Relaxed structures from a DFT study of MoI4 adsorbed on Si-terminated Mo3Si(110) precovered with 17.7 Si per nm²

They can include metastable forms and reference structures, such as a clean host or a free molecule. Learned potentials proposed many of the starting structures, and made any amorphous part.

A slab (I4Mo49Si48), relaxed in rev-vdW-DF2 with the first 32 atoms held:
101
Lattice="11.9807 0 0 -3.9936 11.2955 0 0 0 25" pbc="T T F"
Si 5.99 0 6
Si 9.984 1.412 6
Si 1.997 2.824 6
Si 5.99 4.236 6
Si -1.997 5.648 6
Si 1.997 7.06 6
Si 5.99 8.472 6
Si -1.997 9.884 6
Mo 0.499 0.706 6.865
Mo 3.494 0.706 6.865
Mo -0.499 3.53 6.865
Mo 8.486 3.53 6.865
Mo 4.493 6.354 6.865
Mo 7.488 6.354 6.865
Mo 0.499 9.178 6.865
Mo 3.494 9.178 6.865
Mo 7.987 0.706 7.729
Mo 5.99 2.118 7.729
Mo 3.994 3.53 7.729
Mo 1.997 4.942 7.729
Mo 0 6.354 7.729
Mo -1.997 7.766 7.729
Mo 7.987 9.178 7.729
Mo 5.99 10.589 7.729
Mo 1.498 2.118 8.594
Mo 10.483 2.118 8.594
Mo 6.489 4.942 8.594
Mo 9.485 4.942 8.594
Mo 2.496 7.766 8.594
Mo 5.491 7.766 8.594
Mo -1.498 10.589 8.594
Mo 1.498 10.589 8.594
Si 0.005 8.472 9.439
Si 0.002 0.011 9.452
Si 3.973 1.398 9.46
Si 7.99 2.852 9.472
Si 0.002 4.233 9.452
Si 4.003 5.646 9.47
Si 7.975 7.037 9.464
Si 3.978 9.86 9.455
Mo 9.415 0.683 10.288
Mo 6.521 0.785 10.3
Mo 5.465 3.457 10.292
Mo 2.542 3.563 10.321
Mo 1.48 6.284 10.308
Mo -1.463 6.408 10.294
Mo -2.553 9.136 10.288
Mo 6.514 9.231 10.293
Mo -0.004 2.119 11.138
Mo 10.005 3.534 11.145
Mo 1.972 9.153 11.137
Mo -0.033 10.568 11.131
Mo 1.963 0.687 11.203
Mo 8.013 4.935 11.227
Mo 6.001 6.349 11.176
Mo 3.983 7.726 11.207
Mo -0.465 7.84 12.147
Mo 4.42 10.479 12.114
Mo 4.402 1.998 12.249
Mo 0.499 4.83 12.195
Mo 8.408 7.757 12.168
Mo 7.52 10.731 12.181
Mo 3.578 5.009 12.272
Mo 7.539 2.164 12.392
Si 6.068 0.044 12.641
Si 5.893 4.117 12.644
Si 9.916 1.32 12.69
Si 2.064 2.88 12.693
Si -1.92 5.778 12.673
Si 1.851 7.002 12.682
Si 6.061 8.583 12.706
Si -2.02 9.759 12.696
Si 7.194 6.009 13.549
Si 0.848 9.522 13.485
Si 3.349 0.268 13.589
Si -0.765 3.171 13.602
Si 4.821 6.685 13.617
Si 3.35 8.835 13.605
Si 0.594 1.128 13.694
Si 8.954 3.793 13.664
Si 5.96 10.491 14.345
Si 8.048 0.543 14.365
Si 3.846 3.559 14.445
Si 8.259 9.534 14.354
Si 5.56 1.77 14.499
Si 2.419 5.721 14.582
Si 6.925 3.926 14.813
Si -1.501 6.463 14.879
Si 0.308 4.809 14.984
Si 1.636 2.779 15.246
Si 8.13 7.36 15.218
Si -0.359 8.461 15.158
Si 5.674 8.217 15.325
Si -1.734 10.453 15.387
Si 2.188 11.068 15.632
Si 2.071 8.637 15.68
Mo 5.395 3.276 16.532
I 4.061 5.651 17.003
I 3.07 1.928 17.485
I 7.516 4.705 17.726
I 6.718 1.07 17.88

A slab (I4Mo49Si48), relaxed in rev-vdW-DF2 with the first 32 atoms held:
101
Lattice="11.9807 0 0 -3.9936 11.2955 0 0 0 25" pbc="T T F"
Si 5.99 0 6
Si 9.984 1.412 6
Si 1.997 2.824 6
Si 5.99 4.236 6
Si -1.997 5.648 6
Si 1.997 7.06 6
Si 5.99 8.472 6
Si -1.997 9.884 6
Mo 0.499 0.706 6.865
Mo 3.494 0.706 6.865
Mo -0.499 3.53 6.865
Mo 8.486 3.53 6.865
Mo 4.493 6.354 6.865
Mo 7.488 6.354 6.865
Mo 0.499 9.178 6.865
Mo 3.494 9.178 6.865
Mo 7.987 0.706 7.729
Mo 5.99 2.118 7.729
Mo 3.994 3.53 7.729
Mo 1.997 4.942 7.729
Mo 0 6.354 7.729
Mo -1.997 7.766 7.729
Mo 7.987 9.178 7.729
Mo 5.99 10.589 7.729
Mo 1.498 2.118 8.594
Mo 10.483 2.118 8.594
Mo 6.489 4.942 8.594
Mo 9.485 4.942 8.594
Mo 2.496 7.766 8.594
Mo 5.491 7.766 8.594
Mo -1.498 10.589 8.594
Mo 1.498 10.589 8.594
Si 0.005 4.228 9.443
Si 0.004 8.502 9.447
Si 0.014 0.013 9.461
Si 3.981 1.398 9.467
Si 7.994 2.848 9.453
Si 4.016 5.639 9.455
Si 7.977 7.063 9.464
Si 3.996 9.88 9.455
Mo 9.453 0.679 10.298
Mo 6.526 0.785 10.267
Mo 5.451 3.438 10.319
Mo 2.565 3.552 10.32
Mo 1.479 6.288 10.278
Mo -1.459 6.427 10.263
Mo -2.541 9.149 10.326
Mo 6.514 9.214 10.325
Mo 10.011 3.57 11.144
Mo 8.011 4.969 11.143
Mo 1.997 9.182 11.132
Mo 2.01 0.73 11.205
Mo 0.022 2.161 11.17
Mo 5.988 6.361 11.191
Mo 3.958 7.726 11.159
Mo -0.01 10.627 11.188
Mo 0.492 4.882 12.149
Mo -0.474 7.881 12.064
Mo 7.573 10.736 12.107
Mo 7.639 2.183 12.22
Mo 3.562 5.013 12.197
Mo 8.37 7.738 12.247
Mo 4.456 10.432 12.16
Mo 4.503 2.016 12.449
Si 6.161 0.083 12.592
Si -1.903 5.793 12.623
Si 9.954 1.295 12.725
Si 5.924 4.158 12.652
Si 1.841 7.032 12.674
Si 2.027 2.926 12.764
Si 6.046 8.554 12.762
Si -2.013 9.763 12.777
Si 0.859 9.51 13.448
Si -0.926 3.255 13.549
Si 0.49 1.183 13.645
Si 7.263 5.859 13.604
Si 4.729 6.665 13.648
Si 3.326 8.797 13.605
Si 3.006 0.455 13.748
Si 8.702 3.895 13.69
Si 8.104 0.559 14.347
Si 6.087 10.575 14.338
Si 6.445 2.419 14.45
Si 2.188 5.415 14.383
Si 8.145 9.432 14.402
Si 3.821 3.567 14.454
Si 5.173 0.233 14.762
Si -1.491 6.266 14.862
Si -0.283 8.24 15.014
Si 0.187 4.499 15.154
Si 8.255 7.245 15.215
Si 1.739 2.476 15.339
Si 2.152 7.659 15.406
Si -1.749 10.197 15.443
Si 5.741 4.308 15.651
Si 5.893 6.672 15.779
Mo 6.782 0.788 16.47
I 9.018 2.469 16.796
I 4.341 9.872 16.941
I 5.401 2.95 17.863
I 0.891 10.587 17.865

A slab (I4Mo49Si48), relaxed in rev-vdW-DF2 with the first 32 atoms held:
101
Lattice="11.9807 0 0 -3.9936 11.2955 0 0 0 25" pbc="T T F"
Si 5.99 0 6
Si 9.984 1.412 6
Si 1.997 2.824 6
Si 5.99 4.236 6
Si -1.997 5.648 6
Si 1.997 7.06 6
Si 5.99 8.472 6
Si -1.997 9.884 6
Mo 0.499 0.706 6.865
Mo 3.494 0.706 6.865
Mo -0.499 3.53 6.865
Mo 8.486 3.53 6.865
Mo 4.493 6.354 6.865
Mo 7.488 6.354 6.865
Mo 0.499 9.178 6.865
Mo 3.494 9.178 6.865
Mo 7.987 0.706 7.729
Mo 5.99 2.118 7.729
Mo 3.994 3.53 7.729
Mo 1.997 4.942 7.729
Mo 0 6.354 7.729
Mo -1.997 7.766 7.729
Mo 7.987 9.178 7.729
Mo 5.99 10.589 7.729
Mo 1.498 2.118 8.594
Mo 10.483 2.118 8.594
Mo 6.489 4.942 8.594
Mo 9.485 4.942 8.594
Mo 2.496 7.766 8.594
Mo 5.491 7.766 8.594
Mo -1.498 10.589 8.594
Mo 1.498 10.589 8.594
Si 3.976 1.389 9.444
Si 7.978 7.049 9.443
Si 7.991 2.821 9.455
Si 0.001 4.23 9.454
Si 4.013 5.669 9.464
Si -0.004 8.483 9.454
Si 3.984 9.864 9.456
Si 7.982 11.294 9.46
Mo 6.521 0.743 10.31
Mo 9.444 0.664 10.301
Mo 5.468 3.464 10.275
Mo 2.551 3.608 10.287
Mo 1.467 6.292 10.316
Mo -1.449 6.4 10.297
Mo -2.534 9.137 10.311
Mo 6.508 9.21 10.318
Mo -0.009 2.128 11.14
Mo 7.996 4.932 11.132
Mo 1.954 9.144 11.147
Mo 1.961 0.697 11.183
Mo 9.996 3.546 11.155
Mo 5.974 6.37 11.205
Mo 3.967 7.742 11.196
Mo -0.036 10.584 11.189
Mo 4.411 2.02 12.139
Mo 8.384 7.63 12.079
Mo 4.403 10.457 12.124
Mo 3.612 5.013 12.219
Mo -0.497 7.845 12.198
Mo 7.502 10.716 12.164
Mo 7.629 2.181 12.276
Mo 0.518 4.843 12.271
Si 2.071 2.894 12.604
Si 5.981 4.147 12.628
Si 6.064 0.084 12.707
Si 9.948 1.303 12.731
Si -1.889 5.698 12.683
Si 1.853 7.029 12.71
Si 6.108 8.544 12.799
Si -2.152 9.715 12.779
Si 0.678 9.637 13.498
Si 3.162 0.419 13.628
Si -0.913 3.253 13.635
Si 7.552 5.771 13.635
Si 3.179 8.91 13.579
Si 0.628 1.189 13.676
Si 4.7 6.772 13.744
Si 8.748 3.719 13.88
Si 5.979 2.118 14.171
Si 8.019 0.45 14.377
Si 3.83 3.309 14.363
Si 2.249 5.343 14.384
Si 6.071 10.512 14.384
Si -1.78 6.901 14.715
Si 8.078 7.928 14.66
Si -3.369 10.383 14.796
Si 5.672 4.955 15.009
Si 0.026 4.879 15.109
Si 1.542 2.954 15.154
Si 0.12 8.135 15.184
Si 2.493 7.539 15.445
Si 5.803 8.287 15.405
Si -0.202 10.55 15.686
Si 5.965 0.346 15.866
Mo 5.426 2.899 16.35
I 8.234 3.26 16.572
I 2.785 2.203 17.375
I 5.145 5.328 17.883
I 6.127 0.934 18.473

A slab (I4Mo49Si48), relaxed in rev-vdW-DF2 with the first 32 atoms held:
101
Lattice="11.9807 0 0 -3.9936 11.2955 0 0 0 25" pbc="T T F"
Si 5.99 0 6
Si 9.984 1.412 6
Si 1.997 2.824 6
Si 5.99 4.236 6
Si -1.997 5.648 6
Si 1.997 7.06 6
Si 5.99 8.472 6
Si -1.997 9.884 6
Mo 0.499 0.706 6.865
Mo 3.494 0.706 6.865
Mo -0.499 3.53 6.865
Mo 8.486 3.53 6.865
Mo 4.493 6.354 6.865
Mo 7.488 6.354 6.865
Mo 0.499 9.178 6.865
Mo 3.494 9.178 6.865
Mo 7.987 0.706 7.729
Mo 5.99 2.118 7.729
Mo 3.994 3.53 7.729
Mo 1.997 4.942 7.729
Mo 0 6.354 7.729
Mo -1.997 7.766 7.729
Mo 7.987 9.178 7.729
Mo 5.99 10.589 7.729
Mo 1.498 2.118 8.594
Mo 10.483 2.118 8.594
Mo 6.489 4.942 8.594
Mo 9.485 4.942 8.594
Mo 2.496 7.766 8.594
Mo 5.491 7.766 8.594
Mo -1.498 10.589 8.594
Mo 1.498 10.589 8.594
Si -0.015 8.474 9.42
Si 3.994 9.873 9.396
Si 0 0.005 9.475
Si 3.973 1.409 9.468
Si 7.997 2.853 9.481
Si -0.012 4.219 9.454
Si 4.018 5.652 9.456
Si 7.967 7.038 9.483
Mo 9.461 0.671 10.303
Mo 6.506 0.773 10.282
Mo 5.466 3.475 10.306
Mo 2.548 3.568 10.305
Mo 1.448 6.277 10.255
Mo -1.473 6.406 10.321
Mo -2.563 9.13 10.307
Mo 6.502 9.218 10.328
Mo 1.992 9.174 11.044
Mo 3.994 7.742 11.123
Mo 0.002 10.594 11.128
Mo 1.978 0.687 11.219
Mo 0.011 2.139 11.176
Mo 10 3.578 11.189
Mo 6.003 6.372 11.245
Mo 8.009 4.974 11.27
Mo 4.299 10.413 12.004
Mo -0.358 7.904 12.095
Mo 7.572 2.144 12.183
Mo 0.5 4.88 12.171
Mo 3.568 5.046 12.167
Mo 8.447 7.735 12.211
Mo 4.45 1.999 12.261
Mo 7.477 10.68 12.279
Si 1.982 7.06 12.546
Si 6.012 0.018 12.666
Si 9.87 1.229 12.721
Si 2.053 2.943 12.738
Si 5.925 4.088 12.743
Si -1.994 9.767 12.658
Si -1.816 5.878 12.799
Si 6.042 8.579 12.777
Si -0.908 3.148 13.513
Si 0.609 1.148 13.607
Si 7.224 5.904 13.623
Si 0.694 9.624 13.639
Si 3.147 0.469 13.677
Si 8.697 3.829 13.675
Si 4.782 6.64 13.706
Si 3.736 9.109 14.085
Si 8.041 0.425 14.201
Si 2.204 5.41 14.319
Si 6.07 2.033 14.397
Si 3.916 3.556 14.418
Si -3.284 9.419 14.648
Si 6.535 10.429 14.611
Si -0.523 7.854 14.732
Si 1.85 7.738 14.986
Si 0.233 4.41 15.078
Si -1.783 5.839 15.209
Si 1.834 2.455 15.302
Si 8.095 7.253 15.326
Si 6.068 4.314 15.354
Si 5.765 8.152 15.444
Si -1.063 10.186 15.557
Si 2.052 11.188 15.709
Mo 4.596 10.306 16.222
I 10.57 1.107 16.54
I 2.872 8.201 17.353
I 7.129 0.735 18.045
I 6.271 9.177 18.299

A slab (I4Mo49Si48), relaxed in rev-vdW-DF2 with the first 32 atoms held:
101
Lattice="11.9807 0 0 -3.9936 11.2955 0 0 0 25" pbc="T T F"
Si 5.99 0 6
Si 9.984 1.412 6
Si 1.997 2.824 6
Si 5.99 4.236 6
Si -1.997 5.648 6
Si 1.997 7.06 6
Si 5.99 8.472 6
Si -1.997 9.884 6
Mo 0.499 0.706 6.865
Mo 3.494 0.706 6.865
Mo -0.499 3.53 6.865
Mo 8.486 3.53 6.865
Mo 4.493 6.354 6.865
Mo 7.488 6.354 6.865
Mo 0.499 9.178 6.865
Mo 3.494 9.178 6.865
Mo 7.987 0.706 7.729
Mo 5.99 2.118 7.729
Mo 3.994 3.53 7.729
Mo 1.997 4.942 7.729
Mo 0 6.354 7.729
Mo -1.997 7.766 7.729
Mo 7.987 9.178 7.729
Mo 5.99 10.589 7.729
Mo 1.498 2.118 8.594
Mo 10.483 2.118 8.594
Mo 6.489 4.942 8.594
Mo 9.485 4.942 8.594
Mo 2.496 7.766 8.594
Mo 5.491 7.766 8.594
Mo -1.498 10.589 8.594
Mo 1.498 10.589 8.594
Si -0.012 4.229 9.444
Si 4.003 5.65 9.441
Si 3.991 9.874 9.411
Si 0.01 0.008 9.463
Si 3.972 1.393 9.476
Si 8.001 2.852 9.468
Si 7.983 7.04 9.464
Si -0.007 8.483 9.451
Mo 9.45 0.676 10.309
Mo 6.522 0.765 10.272
Mo 5.469 3.463 10.297
Mo 2.545 3.577 10.298
Mo 1.441 6.294 10.275
Mo -1.464 6.422 10.32
Mo -2.524 9.131 10.32
Mo 6.526 9.217 10.303
Mo 3.995 7.743 11.125
Mo 1.99 9.16 11.092
Mo 1.98 0.703 11.236
Mo 0.019 2.147 11.155
Mo 10.008 3.565 11.182
Mo 7.993 4.942 11.238
Mo 5.985 6.331 11.191
Mo -0.014 10.583 11.2
Mo 4.374 10.383 12.047
Mo 8.39 7.666 12.139
Mo 4.44 2.033 12.227
Mo 7.589 2.138 12.23
Mo 0.475 4.87 12.176
Mo 3.567 5.054 12.155
Mo -0.4 7.891 12.207
Mo 7.507 10.704 12.163
Si 6.066 0.076 12.637
Si 1.967 7.039 12.586
Si 9.934 1.284 12.707
Si 2.057 2.938 12.725
Si 5.925 4.097 12.726
Si -1.863 5.774 12.708
Si 6.041 8.502 12.704
Si -2.098 9.732 12.745
Si -0.879 3.186 13.597
Si 0.77 9.668 13.559
Si 3.183 0.457 13.671
Si 0.663 1.191 13.689
Si 8.683 3.842 13.695
Si 7.193 5.886 13.664
Si 4.756 6.657 13.694
Si 3.32 9.274 14.078
Si 8.054 0.582 14.202
Si 6.041 10.374 14.226
Si 2.105 5.208 14.284
Si 5.966 2.049 14.4
Si 3.931 3.574 14.383
Si -3.381 10.269 14.702
Si 8.008 7.855 14.782
Si -1.952 6.57 14.948
Si -0.263 8.169 15.021
Si 1.973 7.467 15.061
Si 0.01 4.647 15.17
Si 1.806 2.713 15.341
Si 6.043 4.329 15.366
Si 5.672 8.205 15.448
Si -0.342 10.553 15.724
Si 2.024 11.242 15.708
Mo 4.418 10.394 16.189
I 10.006 1.492 16.505
I 2.986 8.095 17.401
I 6.381 9.44 18.073
I 6.785 0.6 18.158
